Computed values

At the r2SCAN+rVV10 level, a surface Mo atom (bonded to O, H and 10 Mo, and to O of the adsorbate; 1.2 Å below the adsorbate-free surface's top heavy atom) beside the adsorbed product of the step H2O → OH* + H* (H2O dissociates at a bond to H) on 0.5 ML O(3-fold hollow)/Mo(110)-(2×1) (surface concentration Γ = 0.89 nm⁻²) (remark: the product may have lower forms) shows a Mo–O bond length of 2.07 Å, a Mo–H bond length of 2.10 Å, a shortest Mo–Mo bond of 2.65 Å, a longest Mo-Mo bond distance of 3.17 Å and a Mo–O bond length to the adsorbate of 2.10 Å.